Simulation summary

With G0W0@ωB97X-D3(BJ)//ωB97X-D3(BJ), we obtain for gaseous BMe2(OAc) (name: (acetato)dimethylborane) (remark: not checked against measurements) a binding energy of occupied level 14, counted from the highest, with levels of like energy grouped of 21.8 eV, a binding energy of occupied level 15, counted from the highest, with levels of like energy grouped of 22.7 eV, a binding energy of occupied level 16, counted from the highest, with levels of like energy grouped of 25.2 eV, a binding energy of occupied level 17, counted from the highest, with levels of like energy grouped of 31.0 eV and a binding energy of occupied level 18, counted from the highest, with levels of like energy grouped of 35.0 eV. Calculations on the reaction Si2Cl6* → SiCl2SiCl3* + Cl* on Ni/Si-terminated NiSi(111) precovered with 6.9 CO per nm² (1.16 nm² cell) with r2SCAN+rVV10//rev-vdW-DF2 (remark: the same calculation in rev-vdW-DF2 missed its lab check on clean surfaces' barriers; the surface itself rearranges; the barrier may be too low, as DFT didn't follow the whole path) yield an activation energy (E_a) relative to the adsorbed reactant state of 1.62 eV and a transition-state level on the energy profile, with the gas-phase reactant as zero of 0.99 eV. Calculations on the band of the bend of OH bonded to Hf and Si (one mode per cell) at the reacting site after the step O-HfCl3* + glycol → O-HfCl2(OCH2CH2OH)* + HCl (earlier: HfCl4 binds at O-H and loses Cl as HCl) on α-cristobalite SiO2(101) surface with 4.9 single silanol groups per nm² (1.6 nm² cell) with r2SCAN+rVV10 (remark: such values missed their lab check in r2SCAN+rVV10; the product may have lower forms) yield a harmonic wavenumber of 1062 cm⁻¹. With r2SCAN+rVV10, we obtain for the etch step (*Ge)Ge(OH)3 + HCl(g) → *GeH + GeCl(OH)3(g) (HCl breaking the last Ge-Ge back bond) on Ge(111) with a single hydrogen atom chemisorbed on each first-layer germanium atom (1.25 nm² cell) a vibrational zero-point correction to ΔE‡ with respect to the pre-reaction adsorption complex of -0.04 eV, a zero-point correction to the barrier measured from the separated reactants of 0.02 eV, a ΔZPE_ads (before reaction) of 0.06 eV and a zero-point vibrational energy (ZPVE) correction to the reaction energy, with reactants and products at infinite separation of 0.03 eV. With r2SCAN+rVV10, we obtain for a surface W atom (bonded to 10 W, and to N of the adsorbate; 0.2 Å above the adsorbate-free surface's top heavy atom; one of 3 alike) beside intact adsorbed Zr(NMe2)4 on clean W(110) (coverage 0.88 per nm²) (remark: at best metastable, as a reacted form is lower) a minimum bond distance r_min(W–W) of 2.74 Å, a W-W bond length (max) of 3.25 Å and a W(surface)-N(adsorbate) bond distance of 2.30 Å. With DFT (r2SCAN), we obtain for a Zn atom (bonded to 5 O; 3.50 Å from the defect) at an O vacancy with one H 2.4 Å away (charge -1; as H on metal; the missing O was bonded to 4 Zn; the metals nearest to the vacant site are Zn at 1.6 Å, Zn at 1.6 Å, Zn at 1.8 Å, Zn at 2.3 Å and Zn at 3.2 Å) in amorphous Ga-Zn oxide (Ga:Zn = 1:5) (remark: not checked against measurements; a learned potential made the glass; the structure isn't a minimum in HSE06; it may ionize in a larger cell; metals trap two of the electrons, and in HSE06 such forms are almost never as stable as charge +1; without the cell's charged background, about 0.2 eV higher per unit of positive charge; with the core hole its sign may differ) a ΔE_B(Zn 1s, initial state) with respect to the pristine-film Zn average of -0.12 eV and a defect-induced initial-state shift in the Zn 1s binding energy of the same atom of -0.29 eV. With DFT-PBEsol, we obtain for Au3 cluster adsorbed on clean RuAl(110) (unreacted with the surface) (remark: the same calculation in r2SCAN+rVV10 missed its lab check) a total energy difference, heaped or upright configuration minus flat-lying configuration of 0.97 eV. Calculations on aqueous-phase Si–Cl cleavage through HF attack on a Si(SiH3)3–Cl cluster representing silicon after halogen etching (2 further explicit waters, etchant at 1 mol/L, associative path) with PBE0-D3(BJ)/SMD//B3LYP-D4 (remark: this method missed its lab check) yield a ΔG‡ at 25 °C (maximum rise in G from the reactants or any prior minimum) of 68.7 kJ mol⁻¹ and a log10 of the per-bond transition state theory rate in s⁻¹ at 25 °C in 1 M etchant of 0.8. With r2SCAN+rVV10 on r2SCAN geometries, we obtain for an extra W atom in amorphous Al3O3N (charge +1, Fermi level at mid-gap, mean over cells' lowest sites) (remark: not checked against measurements; a learned potential made the glass) an incorporation energy with respect to bulk W of 4.65 eV and a formation energy with μ_W set to the energy of an isolated W atom of -3.70 eV. With HSE06-D3(BJ)//r2SCAN+rVV10, we obtain for the etch step F2(g) → 2 F (together on a further Si), with the surface's Si-Si and Si-H parted, and Si-H formed (the first reaction of F2 near the Si-Si dimer bond of (*Si)2(*SiH)SiF) on Si(100) 2×1 with both atoms of every dimer bearing one H (1.18 nm² cell) (remark: not checked against measurements) a reactant adsorption energy before reaction (negative means binding) of -0.05 eV. With DFT (r2SCAN), we obtain for an O atom (bonded to 1 In and 3 Zn; 3.46 Å from the defect) at interstitial H (charge +1; as a hydroxyl; nearest metals Zn at 2.4 Å, Zn at 2.5 Å, Zn at 2.5 Å, In at 2.6 Å and Zn at 2.6 Å) in amorphous In-Zn mixed oxide with a molar In-to-Zn ratio of 1:2 (remark: such values missed their lab check; a learned potential made the glass) a ¹⁷O quadrupolar coupling constant C_Q of -2.27 MHz and a η_Q of 0.24. Calculations on an ordered monolayer of the aminosilane C6H17NSi (O-H* + R-SiMe2(NMe2) → O-SiMe2R* + HNMe2, R = ethyl) on 4H-SiC(0001) slab whose top Si atoms each carry one OH with r2SCAN+rVV10 on rev-vdW-DF2 geometries (remark: not checked against measurements; on the hexagonally stacked one of this polytype's two terraces; a small difference, which magnifies errors) yield an incremental reaction energy per added molecule (2.04 → 2.44 nm⁻², negative if exothermic) of 0.9 eV and an incremental reaction energy per added molecule (2.44 → 3.05 nm⁻², negative if exothermic) of -1.4 eV. With DFT (LDA), we obtain for monoclinic P21/c Hf0.5Zr0.5O2 co-doped with Ge (3.12%) and Ce (3.12%) on the cation sublattice (stress-free, one quasi-random Hf15Zr15GeCeO64 cell) a one third of the trace of the static dielectric tensor at fixed strain of 18.9, an ε_min^S (static, smallest principal value) of 15.7, a second-largest principal static permittivity at constant strain of 19.4 and a largest principal static relative permittivity ε^S of 21.7. Calculations on an N atom (bonded to 3 H, and to Ga of the surface) of intact adsorbed NH3 on bare GaAs (110) substrate (coverage 0.74 per nm²) with r2SCAN+rVV10 yield a bond distance R(N–H) of 1.02 Å, a d(N–Ga_surf) of 2.10 Å and a height above the topmost non-hydrogen atom of the adsorbate-free surface of 1.2 Å. With hybrid DFT (HSE06), we obtain for an O vacancy near the interface of orthorhombic HfO2(100) on amorphous SiO2 (1.8 Å into the orthorhombic HfO2 from interface 1, at a site bonded to 3 Hf) (remark: one site in one model) a net spin moment of the cell at charge 0 of 0.00 μ_B and a d_min(Hf–Hf) across the vacancy, q = 0 of 3.37 Å. Calculations on the elementary step SiH3CH3* → CH3* + SiH3* on the Si-terminated tetragonal MoSi2(112) slab bearing 16.9 F per nm² (1.24 nm² cell) with rev-vdW-DF2 (remark: this method missed its lab check on clean surfaces' barriers; the layer has a lower arrangement that the search missed; the surface itself rearranges; the layer rearranges into a higher form than its reference, and a lower one may exist; may include a further rebuilding of the surface; the clean surface was searched harder than the layer; it binds differently on the clean surface) yield a TS energy shift, covered minus clean surface, gas-referenced of 2.35 eV.